{"formula": "dissociation of adsorbed AlH(CH₃)₂ into adsorbed AlH(CH₃) and CH₃ on the Al/Ni-terminated NiAl(110) surface already bearing 7.5 CH₃ per nm²", "case": "cell cross-section 0.94 nm^2", "xc": "RPBE//rev-vdW-DF2", "remark": "the layer rearranges into a lower form than its reference; an adsorbed state may be short-lived; the barrier may be far too high, as the path may not begin at the reactant's lowest pose; counts from the reactant's rearranged layer; the top may be too high, as its layer is in a higher form than the reactant's; the reactant is unbound in this method, so this means little", "activation barrier from the adsorbed reactant [eV]": 0.84}
{"formula": "W(110) + 3.5 Br nm⁻² (terrace)", "case": "etch step *WBr4 + *Br → WBr5(g) (the W is an adatom, and takes Br from the terrace), 1.13 nm^2 surface supercell", "xc": "rev-vdW-DF2//r2SCAN+rVV10", "remark": "not checked against measurements; other bonds change too; the open-shell product is less sure", "reaction energy (to the separated products) [eV]": 6.74, "desorption energy of the gaseous product [eV]": 5.93}
{"formula": "isolated Ti adatom at the A-type step (square microfacet) of Ag(111)", "xc": "transition-state theory on PBEsol with r2SCAN+rVV10's prefactor", "remark": "the same calculation in r2SCAN+rVV10 missed its lab check on barriers; the adatom is metastable, as it's lower once it enters or rearranges the surface", "rate per path of descending the step by a hop (25 °C) [s⁻¹]": 0.17, "rate per path of descending the step by a hop (100 °C) [s⁻¹]": 72, "rate per path of descending the step by a hop (250 °C) [s⁻¹]": 71000, "rate per path of descending the step by a hop (400 °C) [s⁻¹]": 3.3e+06}
{"formula": "reaction Ru(C6H6)(chd)* → Ru(chd)* + C6H6* on Al-terminated RuAl(100) precovered with 1.9 CH3CH(CH2)CH3 per nm²", "case": "1.61 nm² cell, chd: 1,3-cyclohexadiene", "xc": "RPBE//rev-vdW-DF2", "remark": "only an estimate, as no saddle converged; it binds differently on the clean surface; the clean surface's value is doubtful", "energy of the transition state less that on the clean surface, both relative to the gas [eV]": 0.44}
{"formula": "TiN(100) (clean surface)", "case": "surface Ti atom (bonded to 5 N, and to Si of the adsorbate; 0.1 Å below the adsorbate-free surface's top heavy atom; one of 2 alike) beside the adsorbed product of the step Si2Cl6 → SiCl3* + SiCl3* (SiCl3 = trichlorosilyl), θ = 0.86 nm⁻²", "xc": "PBEsol ΔSCF on r2SCAN+rVV10 geometries", "remark": "its lab check passed, but had no case like this; the product may have lower forms", "core-level Ti 2p3/2 binding-energy shift (relative to the substrate's own line) [eV]": -0.03}
{"formula": "C_i near the SiO₂/4H-SiC(0001) and (000-1) interfaces (structure model 3)", "case": "5.0 Å into amorphous SiO₂ from interface 2 (C face, (000-1), of 4H-SiC), bonded to 1 O + 1 Si at charge +2 and to 1 O + 2 Si at charge -2", "xc": "TASK", "remark": "one site in one model; one charge is only metastable; includes a wider rearrangement of the stack; the defect moves or rebonds away from this site; the same calculation in HSE06 missed its lab check", "transition level above valence band of 4H-SiC (-1/-2) [eV]": 4.43}
{"formula": "HfC (hafnium carbide)", "sg": "#225", "case": "B bound to the C vacancy, B in 6-fold Hf coordination", "xc": "r²SCAN", "remark": "not checked against measurements", "binding energy of interstitial B to the vacancy (positive if they attract, without zero-point energy) [eV]": 2.94, "binding energy of interstitial B to the vacancy (positive if they attract, with zero-point energy) [eV]": 2.96}
{"formula": "amorphous In-Ga-Zn oxide (In:Ga:Zn = 1:1:2)", "case": "O atom (bonded to 4 Zn; 2.97 Å from the defect) at an O vacancy holding two H (charge +2; as one H on metal and a hydroxyl; the missing O was bonded to 1 In, 1 Ga and 2 Zn; nearest metals Zn at 2.0 Å, Zn at 2.0 Å, In at 2.2 Å, Ga at 2.4 Å and Zn at 3.4 Å)", "xc": "LAK on r2SCAN geometries", "remark": "such values missed their lab check; a learned potential made the glass", "quadrupole coupling C_Q of ¹⁷O [MHz]": -0.82}
{"formula": "EtOH adsorbed on bare diamond(100), with symmetric dimers (2×1)", "case": "coverage 0.99 per nm², reacted: split into C2H5O (on C) and H (on C), 1 O-H bond opened", "xc": "RPBE-D3//r2SCAN+rVV10", "remark": "the same calculation in r2SCAN+rVV10 missed its lab check; other products may be lower", "reactive adsorption energy from the gas (negative if exothermic) [eV]": -3.20}
{"formula": "Ga-Zn-O in the amorphous phase (Ga:Zn at. ratio 1:1)", "case": "O atom (neighbours Ga at 1.92 Å (which has 4 O), Ga at 1.92 Å (4 O), Zn at 2.14 Å (4 O), Zn at 2.15 Å (5 O); 5.27 Å from the defect) at an O vacancy holding one H (charge 0; as H on metal; the missing O was bonded to 2 Ga and 1 Zn; nearest metals Ga at 1.9 Å, Ga at 2.0 Å, Zn at 3.4 Å, Ga at 3.7 Å and Ga at 3.7 Å)", "xc": "r²SCAN", "remark": "a learned potential made the glass; this form is never the stable one in HSE06", "net s spin on the atom (in its PAW sphere) [electrons]": 0.009, "net p spin on the atom (in its PAW sphere) [electrons]": 0.039}
{"formula": "HfZrO4", "sg": "P21", "case": "interstitial Pt, an ordered alloy, in the growth that favours it most, with chemical potentials relative to the elements of 0 eV for Pt", "xc": "r2SCAN with HSE06 band edges", "remark": "a lower state may be missing; the guest may have taken a host atom's site; not checked against measurements", "formation energy with Fermi level at valence band top (charge -2) [eV]": 13.70, "formation energy with Fermi level at valence band top (charge -3) [eV]": 18.69}
{"formula": "diamond cubic Si", "sg": "Fd-3m", "case": "As on Si's site next to interstitial N, net spin 1 μB at charge +1 and 0 μB at charge 0", "xc": "HSE06", "remark": "one charge is never the lowest (negative U); such values missed their lab check", "effective phonon energy (charge +1, along the +1/0 configuration coordinate) [meV]": 17, "relaxation energy (charge 0, from the geometry of charge +1) [eV]": 0.46, "Huang Rhys factor (charge 0, from the geometry of charge +1)": 15, "effective phonon energy (charge 0, along the +1/0 configuration coordinate) [meV]": 30, "emission width at 0 K (electron capture at charge +1) [eV]": 0.23}
{"formula": "a shorted capacitor of tetragonal (P4mm) KNbO3 (001) between Ir(001) electrodes", "case": "16 cation planes thick, ending in NbO2 below and KO above, fcc Ir strained to fit the film, abrupt single-domain model, polarized toward the top interface, planes counted from the interface that the polarization points away from", "xc": "r2SCAN+rVV10", "remark": "not checked against measurements", "out-of-plane polar cation-anion offset in cation plane 1 [Å]": 0.02, "out-of-plane polar cation-anion offset in cation plane 2 [Å]": 0.14, "out-of-plane polar cation-anion offset in cation plane 3 [Å]": 0.14, "out-of-plane polar cation-anion offset in cation plane 4 [Å]": 0.10, "out-of-plane polar cation-anion offset in cation plane 5 [Å]": 0.15, "out-of-plane polar cation-anion offset in cation plane 6 [Å]": 0.09}
{"formula": "alpha-alumina", "sg": "#167", "case": "C-Ge pair (C_O–Ge_Al), +1 charge state, S = 1, near-C1 symmetry", "xc": "PBEsol on HSE06 geometries", "remark": "such values missed their lab check; not corrected for spin contamination", "zero-field splitting D (spin-spin part only) [MHz]": 18431, "size of the zero-field splitting E (spin-spin part only) [MHz]": 174}
{"formula": "Nb₂O₅ in non-crystalline form", "case": "reaction Nb-O + H2S → Nb-SH + H-O of one molecule with one Nb-O bond, encounter complex at a reactive Nb–O bond of 1.83 Å, one chosen for a low product, attacked Nb bound to 5 O, leaving O bound to 2 Nb, angle 109° to the bond", "xc": "r2SCAN+rVV10", "remark": "a learned potential made the glass", "distance from the attacked Nb to the leaving O [Å]": 1.84, "distance from the attacked Nb to the molecule's S [Å]": 2.68, "distance from the molecule's S to the transferred H [Å]": 1.36, "distance from the leaving O to the transferred H [Å]": 2.48}
{"formula": "β-Si₃N₄(0001) terminated with 6.0 OH and 6.0 NH per nm², at an adsorbed HF coverage of 0.7 per nm²", "case": "1.50 nm^2 surface supercell", "xc": "r2SCAN+rVV10", "remark": "the starting surface has a lower form", "mean Bader charge before the modification (surface O bonded to 1 H of the added atoms) [e]": -1.46, "mean Bader charge after the modification (surface O bonded to 1 H of the added atoms) [e]": -1.21}
{"formula": "individual Ga atom on an uncovered MgO(100) substrate", "xc": "transition-state theory on r2SCAN+rVV10", "remark": "this method missed its lab check on barriers", "rate per path of hopping in the easiest direction (25 °C) [s⁻¹]": 1.5e+10, "rate per path of hopping in the easiest direction (100 °C) [s⁻¹]": 3.6e+10}
{"formula": "Ga-Zn-O in the amorphous phase (Ga:Zn at. ratio 1:5)", "case": "O atom (bonded to 4 Zn; 2.69 Å from the defect) at an O vacancy holding one H (charge +1; as H on metal; the missing O was bonded to 1 Ga and 3 Zn; nearest metals Ga at 1.8 Å, Zn at 2.1 Å, Zn at 2.6 Å, Zn at 2.8 Å and Ga at 3.2 Å)", "xc": "HSE06 on r2SCAN geometries", "remark": "such values missed their lab check; a learned potential made the glass", "quadrupole coupling C_Q of ¹⁷O [MHz]": -3.13}
{"formula": "the aqueous cleavage of the Si-O bond of Si(OH)2-O in the ring Si(OH)2O(SiH2O)2 (a cluster model of strained SiO2) by two HF", "case": "3 further explicit waters, etchant at 1 mol/L, its parts already together, associative path", "xc": "LC-ωPBE-D3(BJ)/SMD//B3LYP-D4", "remark": "this method missed its lab check", "Gibbs energy barrier at 25 °C (largest rise from the reactants or any minimum reached first) [kJ/mol]": 55.0, "log10 of the Eyring rate per bond in s⁻¹ (25 °C, 1 mol/L of preassociated etchant)": 3.2}
{"formula": "cubic gallium arsenide", "case": "interstitial Fe, charge +1, spin 3/2, about C3v symmetry, nucleus: As with 4 Ga at 2.47 to 2.49 Å and 1 Fe at 2.88 Å, 2.88 Å from the atom with the most spin, mean of 3 alike", "xc": "HSE06", "remark": "the isotropic part lacks core polarization; in a test radical the isotropic part was over 25% off the all-electron value", "principal ⁷⁵As hyperfine value (smallest in size) [MHz]": 20.2, "principal ⁷⁵As hyperfine value (middle in size) [MHz]": 24.1, "principal ⁷⁵As hyperfine value (largest in size) [MHz]": 25.3}
{"formula": "amorphous SiO₂ surface with 4.1 OH groups per nm²", "case": "band of the Si-O stretch of OH bonded to Si (mixed with the bend of OH bonded to Si; motion of the slab's own bonds; the higher in wavenumber of 2 such; one mode per cell) at the reacting site after the step O-H* + SiMe3(OMe) → O-SiMe2(OMe)* + CH4, supercell cross-section 1.5 nm²", "xc": "rev-vdW-DF2", "remark": "not checked against measurements; one small patch, and a learned potential made the glass; the product may have lower forms", "infrared intensity (per cell, field normal to the surface) [km/mol]": 97}
{"formula": "ZnO(0001) (wurtzite, hydroxylated, 5.6 bridging OH/nm²)", "case": "surface O atom (bonded to H and Zn; accepting an H bond from O; 0.6 Å above the adsorbate-free surface's top heavy atom) beside the adsorbed product of the step OH* + H2O2 → OOH* + H2O, θ = 0.92 nm⁻²", "xc": "PBEsol ΔSCF on r2SCAN+rVV10 geometries", "remark": "the slab has an unscreened polarization field; the slab's own field lowers the top's lines by roughly 0.2 eV against the substrate's; the product may have lower forms", "core-level O 1s binding energy (from the vacuum level of the adsorbate-free surface, calibrated to one measured line) [eV]": 534.32, "core-level O 1s binding-energy shift (relative to the substrate's own line) [eV]": 0.80}
{"formula": "Ti (titanium)", "sg": "#194", "case": "Cd solute atom at an Ti lattice site near the I2 SF on (0001)", "xc": "r²SCAN", "remark": "not checked against measurements; this method probably overstates the magnetism", "segregation energy (on the site nearest the fault plane, negative if bound) [eV]": -0.365}
{"formula": "gaseous Ti(OiPr)3", "case": "name: triisopropoxotitanium", "xc": "binary-encounter-Bethe (BEB) theory on G0W0 levels//ωB97X-D3(BJ)", "remark": "not checked against measurements", "total electron-impact ionization cross section at 50 eV [Å²]": 33.6, "total electron-impact ionization cross section at 70 eV [Å²]": 36.0, "total electron-impact ionization cross section at 100 eV [Å²]": 35.4, "total electron-impact ionization cross section at 200 eV [Å²]": 28.5, "total electron-impact ionization cross section at 500 eV [Å²]": 17.0, "total electron-impact ionization cross section at 1000 eV [Å²]": 10.3}